hafnon (hafnium silicate), boron-on-silicon substitution adjacent to a phosphorus-on-silicon substitution, charge +1, spin 1/2, about Cs symmetry, nucleus: Hf with 8 O at 2.07 to 2.34 Å, 3.91 Å from the atom with the most spin | HSE (remark: the isotropic part lacks core polarization) | isotropic component of the ¹⁷⁷Hf hyperfine tensor: -2.81 MHz | axial part (A∥ − A_iso)/2 of the ¹⁷⁷Hf hyperfine tensor: 0.23 MHz
boundary diffusion of the substitutional-Si/Ru-site-vacancy pair along the Σ3 (112) symmetric tilt boundary with [1-10] tilt axis in CsCl-type RuAl | r²SCAN (remark: not checked against measurements; the defect's lowest form includes an antisite, and might come apart; a path might leave an antisite behind) | energy barrier to migration along [1-10]: 2.45 eV | energy barrier to migration along [11-1]: 2.90 eV
indium-doped HfO2 in the polar Pca2_1 phase, In on 6.25% of cation sites with compensating V_O on 1.56% of O sites, film orientation (001), 0% biaxial strain, single quasi-random Hf30In2O63 supercell, lowest unconstrained path located for switching 32 formula units | r2SCAN+rVV10 (remark: not checked against measurements; the path passes a structure below both polar states) | energy barrier for polarization reversal: 39.8 meV per formula unit
4H-silicon carbide (P63mc), aluminum-on-silicon substitution adjacent to a silicon monovacancy, hk configuration on the Si sublattice, M = 1 μB (q = 0) and 2 μB (q = -1), metastable geometry in the 0 charge state | HSE06 + one-dimensional multiphonon theory (remark: the same atoms are lower as another defect; may be a broken-symmetry spin state; the spin is unsure; the pair isn't bound at some charges; other routes probably dominate; such values missed their lab check badly, and real capture can be far faster) | direct NMP hole capture cross section, 300 K, charge state -1: 1.6e-15 cm² | direct NMP hole capture cross section, 150 K, charge state -1: 2.7e-15 cm² | direct NMP hole capture cross section, 450 K, charge state -1: 1.3e-15 cm² | direct multiphonon hole capture coefficient at room temperature for the defect in charge state -1: 1.4e-08 cm³/s | E_a of the hole-capture cross-section σ_p(T) around 300 K (initial charge state q = -1): -0.02 eV
a-In–Ga–Zn–O with cation ratio In:Ga:Zn = 4:2:3, O atom (of those within 4 Å) whose 1s level changes most at an O vacancy holding one H (charge -1; with two electrons trapped on metals) | HSE06 ΔSCF on r2SCAN geometries (remark: not checked against measurements; a learned potential made the glass; without the cell's charged background, about 0.2 eV higher per unit of positive charge; most sites may ionize in a larger cell; some sites include a lasting rearrangement of the glass; most sites are probably less stable than at charge +1) | mean O 1s core-level binding-energy shift over 23 sites (relative to the O mean in the defect-free film): -0.51 eV | O 1s core-level binding energy shift relative to the O average in the defect-free film (minimum over 23 sites): -1.75 eV | E_b(O 1s, highest of 23 sites) − E_b(O 1s, defect-free film mean): 0.59 eV | average O 1s binding energy shift of the 3 O atoms coordinated by 2 In, 1 Ga and 1 Zn, with respect to the O average in the defect-free film: -0.21 eV | mean O 1s binding energy of the 5 sites bound to 3 In minus that of all O atoms in the defect-free film: -0.96 eV | average O 1s binding energy shift of the 3 O atoms coordinated by 1 In, 1 Ga and 1 Zn, with respect to the O average in the defect-free film: -0.52 eV
atomic I adsorbed on Al/Ir-terminated IrAl(110) precovered with 4.9 I per nm², 1.02 nm² cell | rev-vdW-DF2 (remark: this method missed its lab check on clean surfaces) | ΔE_ads (negative for stable adsorption): -2.35 eV | adsorption energy relative to that on the clean surface (positive = destabilized): 0.57 eV
NH/TiN(111) (1 ML, bulk-continuation N sites), surface Ti atom (bonded to 3 N, and to F of the adsorbate; 0.7 Å above the adsorbate-free surface's top heavy atom) beside adsorbed atomic F, θ = 1.08 nm⁻² | r2SCAN on r2SCAN+rVV10 geometries (remark: an idealized termination; a bond of the surface opens) | ground-state Bader charge of Ti: 2.13 e | q_Bader(Ti) with the core hole (hole charge included): 1.78 e
gas-phase abstraction Cu(P(CH3)3)(acac) + Cl → Cu(CH3C(O)CHC(CH2)O)(P(CH3)3) + HCl, acac: acetylacetonate | ωB97M-V//ωB97X-D3(BJ) | Eckart tunnelling factor κ at 100 °C for the highest TS: 1 | Eckart tunnelling factor κ at 200 °C for the highest TS: 1 | Eckart tunnelling factor κ at 300 °C for the highest TS: 1 | Eckart tunnelling factor κ at 400 °C for the highest TS: 1
m-HfO2(-111) surface with mixed hydroxylation, 2.3 bridging and 2.3 terminal OH per nm², reaction O-H* + CoCp(CO)2 → O-Co(CO)2* + CpH (first ligand exchange), 1.31 nm² supercell | RPBE//r2SCAN+rVV10 (remark: r2SCAN+rVV10 missed its lab check on barriers; a spin crossing wasn't calculated; its electronic state is in doubt; the barrier may be largely the molecule's release from another site) | barrier height referenced to the adsorbed state: 1.99 eV | transition-state energy relative to the separated reactants: 2.47 eV | back-reaction barrier (largest minimum-to-saddle climb): 0.88 eV
a-InZnO (In:Zn = 5:1), O atom (bonded to 4 In; 3.56 Å from the defect) at interstitial H (charge +1; as a hydroxyl; nearest metals Zn at 2.5 Å, In at 2.6 Å, In at 2.7 Å, In at 2.9 Å and In at 3.1 Å) | HSE06 on r2SCAN geometries (remark: such values missed their lab check; a learned potential made the glass) | ¹⁷O NMR quadrupolar coupling parameter C_Q: 2.04 MHz
beta-gallium oxide, fluorine-on-oxygen substitution adjacent to a lithium-on-gallium substitution, charge +1, spin 1, on the Ga site with 4 O at a mean 1.84 Å and the O site with 3 Ga at a mean 1.91 Å, about Cs symmetry, nucleus: Ga with 4 O at 1.83 to 1.86 Å, 3.27 Å from the atom with the most spin | DD-PBE0 on HSE06 geometries (remark: the sign means little, as η is near 1) | C_Q(⁶⁹Ga): -16.4 MHz
Ti–N bond scission by H3PO4(aq) in the TiF3-NH2 cluster model of an oxidized Ti nitride surface, 3 additional explicit H₂O, etchant at 1 mol L⁻¹, path starting with binding of the new group at the metal center | ωB97M-V/SMD//B3LYP-D4 (remark: this method missed its lab check; includes the metal's uptake of water; the metal may hold too few waters) | product complex (PC) electronic energy relative to infinitely separated reactants: -220.7 kJ mol⁻¹
InGaZnO4 (amorphous, surface OH: 6.9 nm⁻²), band of the antisymmetric Sn-C stretch of CH3 bonded to Sn (2 modes per cell) at the reacting site before the step O-SnMe3* + H2O → O-SnMe2(OH)* + CH4 (earlier: SnMe4 binds at O-H and loses Me as CH4), 1.2 nm² surface cell | rev-vdW-DF2 (remark: such values missed their lab check in r2SCAN+rVV10; one small patch, and a learned potential made the glass) | harmonic band position averaged over modes with intensities as weights: 515 1/cm
amorphous SiO2 with 2.1 OSiMe3 and 2.1 OH per nm², F atom (in C2HF3O2; bonded to C; one of 3 alike) of reacted CF3COOH (turned into C3H4F3O2 (with CH3 from the slab, on Si)), coverage 0.69 per nm² | r2SCAN ΔSCF on r2SCAN+rVV10 geometries (remark: its lab check passed, but had no case like this; one small patch, and a learned potential made the glass; the surface is metastable, as it has a lower form; other products may be lower) | F 1s core ionization energy (relative to the vacuum level of the surface with no adsorbate, calibrated using one experimental peak): 692.96 eV
cubic yttrium oxide, silicon-on-yttrium substitution, 6-fold O-coordinated Y site, mean distance 2.28 Å, total magnetic moment 0 μB for q = +1 and 1 μB for q = 0 | r²SCAN (remark: one charge is never the lowest (negative U); from an extrapolated curve; such values missed their lab check) | Franck–Condon relaxation energy in charge state 0 after a vertical transition from charge state +1: 0.88 eV | Huang-Rhys parameter for charge state 0, from the relaxed geometry of charge state +1: 23
magnesium oxide (MgO), diffusion of interstitial sulfur, path: the lowest for long-range travel within one plane, charge +2 | r²SCAN (remark: a rival form or path lies close; not checked against measurements) | pressure derivative of the migration barrier, dE_m/dP: -2.2 Å^3 | lowest slope of migration energy vs. tensile biaxial strain in the (001) plane among hop orientations: -115 meV/% | biaxial strain sensitivity of the activation energy for migration, (001) plane, tension positive, signed maximum over orientations: 106 meV/% | lowest (signed) strain coefficient of the migration energy among orientations, under uniaxial tension along [110]: -86 meV/% | upper limit over orientations of the slope of hopping barrier versus tensile strain, uniaxial loading along [110]: 116 meV/%
bilayer of GaSe-type In2SSe (S-In-In-Se from the bottom) on InSe in AbbA CbbC stacking, stacking notation starts at the bottom, capitals mark anions, common in-plane lattice imposed on the layers | optB86b-vdW (remark: not checked against measurements) | computed band-gap energy: 1.03 eV
reaction 3 MoO2Br2(g) + 8 HCOOH(g) → Mo(s) + 2 MoOBr3(g) + 8 CO2(g) + 4 H2(g) + 4 H2O(g) | r2SCAN+rVV10//rev-vdW-DF2 (remark: this method missed its lab check, putting depositions too far uphill) | electronic energy of reaction: 0.43 eV | reaction Gibbs energy at 200 °C with all gaseous species at partial pressures of 1 bar: -4.44 eV | reaction Gibbs energy at 300 °C with all gaseous species at partial pressures of 1 bar: -5.29 eV | reaction Gibbs energy at 400 °C with all gaseous species at partial pressures of 1 bar: -6.15 eV
C2H5 on F/Ru(0001) at an F precoverage of 11.8 atoms/nm², supercell area of 1.02 nm² | r2SCAN+rVV10//rev-vdW-DF2 (remark: the same calculation in rev-vdW-DF2 missed its lab check on clean surfaces; the layer rearranges into a higher form than its reference, and a lower one may exist) | formation energy ΔE_f with respect to gaseous CH4 and H2: 1.50 eV | adsorption energy relative to that on the clean surface (positive = destabilized): 0.79 eV
a-Si:H with 10 at.% H (H12Si108 model), reaction Si-H + NH3 → Si-NH2 + H2 of one molecule with one Si-H bond, at one 1.5 Å bond picked as typical, with the attacked Si bonded to H at 1.50, Si at 2.30, Si at 2.32 and Si at 2.32 Å, and the leaving H to 1 Si, in the product | r2SCAN+rVV10 (remark: a learned potential made the glass) | Bader atomic charge Q of the attacked silicon centre: 1.12 e | atoms-in-molecules (AIM) net charge of the molecule's nitrogen: -1.60 e
SiH2Cl2 adsorbed on Ge(111)-(1×1)-H with monolayer H termination of the top Ge atoms, intact molecule, surface coverage 0.80 nm^-2 | r2SCAN+rVV10 (remark: not checked against measurements) | binding energy to the surface (negative if bound): -0.23 eV
a-GaZnO (Ga:Zn = 2:1), O atom (bonded to 3 Ga; 2.76 Å from the defect) at an O vacancy (charge 0; the missing O was bonded to 2 Ga and 1 Zn; nearest metals Zn at 1.6 Å, Ga at 1.7 Å, Ga at 2.4 Å, Ga at 3.1 Å and Ga at 3.2 Å) | r²SCAN (remark: not checked against measurements; a learned potential made the glass; with the core hole its sign may differ) | O 1s binding energy shift without final-state effects, relative to the O average in the defect-free film: 0.76 eV | initial-state O 1s core-level shift (CLS) from the same atom's binding energy in the pristine structure: 0.22 eV
titanium dioxide (TiO2) (I41/amd), anatase, uniaxial-stress tensile loading along [100] | r²SCAN (remark: past the first instability in r2SCAN) | deformation energy ΔE at 20% strain in tension: 230.5 meV/atom | deformation energy ΔE at 22.5% strain in tension: 273.0 meV/atom | deformation energy ΔE at 25% strain in tension: 315.4 meV/atom | deformation energy ΔE at 27.5% strain in tension: 357.2 meV/atom
bixbyite In2O3 (Ia-3), Hf on In's site next to a vacancy of In, charge -1, spin 1/2, on the In site with 6 O at a mean 2.18 Å and the In site with 6 O at a mean 2.19 Å, about C1 symmetry, nucleus: O with 4 In at 2.16 to 2.22 Å, 2.66 Å from the atom with the most spin | r2SCAN on HSE06 geometries (remark: this charge is never the stable one; the sign means little, as η is near 1) | ¹⁷O nuclear quadrupole coupling e²Qq/h: -1.46 MHz
reaction 4.362 W(s) + N2O(g) → 0.02128 W17O47(s) + 2 W2N(s) | r2SCAN+rVV10//rev-vdW-DF2 (remark: not checked against measurements) | electronic energy of reaction: -5.13 eV | reaction Gibbs energy at 200 °C with all gaseous species at partial pressures of 1 bar: -4.29 eV | reaction Gibbs energy at 300 °C with all gaseous species at partial pressures of 1 bar: -4.10 eV | reaction Gibbs energy at 400 °C with all gaseous species at partial pressures of 1 bar: -3.92 eV
supported Nb_4 cluster on θ-TaN(0001) terminated by a complete NH layer at the next N positions, no reaction with the surface | r2SCAN+rVV10 (remark: this method missed its lab check; a larger cell may hold a lower, longer shape; rests on an intact structure that is metastable against reacting with the surface; the program warned about an electronic state; the slab's magnetism may be an artefact; an idealized termination) | heaped or upright minus flat-lying energy difference: -3.22 eV
α-PbO2-type TiO2 with 1 Gd for Ti and 1 F for O in 16 formula units, lowest arrangement found, stress-free | r2SCAN+rVV10 (remark: this method missed its lab check; the rutile cell can't hold a distortion that may lower it; the α-PbO2-type cell is partly reconstructed; these methods wrongly put other TiO2 phases below rutile; the α-PbO2-type cell's phonons weren't tested) | E − E_rutile: -46.0 meV per formula unit
protonolysis reaction ReCl5 + HN(CH3)2 → Re(N(CH3)2)Cl4 + HCl in the gas phase | ωB97M-V//ωB97X-D3(BJ) (remark: this method missed its lab check on transition metals' reaction enthalpies; strong spin-orbit coupling is left out) | molar reaction enthalpy Δ_rH at T = 298 K: -64.4 kJ mol⁻¹ | ΔG_r at 1 bar and 100 °C: -59.9 kJ mol⁻¹ | ΔG_r at 1 bar and 200 °C: -58.2 kJ mol⁻¹ | ΔG_r at 1 bar and 300 °C: -56.7 kJ mol⁻¹ | ΔG_r at 1 bar and 400 °C: -55.2 kJ mol⁻¹
amorphous In-Ga-Zn oxide (In:Ga:Zn = 1:3:6), O atom (bonded to 1 In, 1 Ga and 1 Zn at 1.85 to 2.24 Å), defect-free, quenched sample 6 | r²SCAN (remark: such values missed their lab check; a learned potential made the glass) | ¹⁷O NMR quadrupolar coupling parameter C_Q: 5.56 MHz | η (EFG): 0.12
Si4O5N2 layer on the (001) surface of silicon, Si atom (bonded to 4 Si at 2.33 to 2.47 Å; 4.1 Å from the defect's centre; 5.2 Å into the Si from the interface) at interstitial H (charge -1; 7.4 Å into the Si from the interface) in a stack | PBEsol ΔSCF on HSE06 geometries (remark: atoms' shifts narrowly missed their lab check; one small model of the interface; the frozen core made Si's shifts 12% too large in test molecules) | Si 2p binding energy minus its mean over interior atoms of the silicon without the defect: -0.73 eV | ΔE_init(Si 2p) relative to the mean binding energy inside the defect-free Si: -0.66 eV | contribution of final-state effects to ΔE_B(Si 2p), measured from the mean E_B inside the Si without the defect: -0.07 eV
gas-phase dissociative ionization e⁻ + Ag(dmae) → Ag + dmae⁺ (rearranged) + 2 e⁻, dmae: 2-dimethylaminoethoxo | CCSD(T)//ωB97X-D3(BJ) (remark: not checked against measurements) | thermodynamic threshold (T = 0 K): 6.95 eV
LiF (100), reaction Li(SCH3)* → Li vacancy + Li(SCH3)(g) at a top Li atom (originally bonded to 5 F), 1.18 nm² supercell | ωB97M-V//r2SCAN+rVV10 (remark: not checked against measurements) | energy to desorb the etch product: 3.36 eV